Computed values

## gaseous ScH(tBu)2, name: bis(tert-butyl)hydridoscandium
G0W0@ωB97X-D3(BJ)//ωB97X-D3(BJ) results
remark: not checked against measurements
binding energy of occupied level 13, counted from the highest, with levels of like energy grouped: 22.2 eV
binding energy of occupied level 14, counted from the highest, with levels of like energy grouped: 22.6 eV
binding energy of occupied level 15, counted from the highest, with levels of like energy grouped: 25.0 eV
binding energy of occupied level 16, counted from the highest, with levels of like energy grouped: 37.5 eV

## gaseous InMe(NHMe), name: methyl(methylamido)indium
G0W0@ωB97X-D3(BJ)//ωB97X-D3(BJ) results
remark: not checked against measurements
binding energy of occupied level 13, counted from the highest, with levels of like energy grouped: 20.9 eV
binding energy of occupied level 14, counted from the highest, with levels of like energy grouped: 21.7 eV
binding energy of occupied level 15, counted from the highest, with levels of like energy grouped: 23.9 eV
binding energy of occupied level 16, counted from the highest, with levels of like energy grouped: 26.3 eV

## gaseous GeH3(NiPr2), name: (diisopropylamino)germane
G0W0@ωB97X-D3(BJ)//ωB97X-D3(BJ) results
binding energy of occupied level 13, counted from the highest, with levels of like energy grouped: 16.3 eV
binding energy of occupied level 14, counted from the highest, with levels of like energy grouped: 17.4 eV
binding energy of occupied level 15, counted from the highest, with levels of like energy grouped: 19.0 eV
binding energy of occupied level 16, counted from the highest, with levels of like energy grouped: 19.9 eV

## gaseous GaMe(OiPr), name: isopropoxo(methyl)gallium
G0W0@ωB97X-D3(BJ)//ωB97X-D3(BJ) results
remark: not checked against measurements
binding energy of occupied level 13, counted from the highest, with levels of like energy grouped: 15.5 eV
binding energy of occupied level 14, counted from the highest, with levels of like energy grouped: 15.9 eV
binding energy of occupied level 15, counted from the highest, with levels of like energy grouped: 19.1 eV
binding energy of occupied level 16, counted from the highest, with levels of like energy grouped: 22.0 eV
binding energy of occupied level 17, counted from the highest, with levels of like energy grouped: 22.4 eV
binding energy of occupied level 18, counted from the highest, with levels of like energy grouped: 24.2 eV